According to r2SCAN, Sr2MnIrSi2 in P-4m2 has an average volume per atom of 24.5 A^3/atom.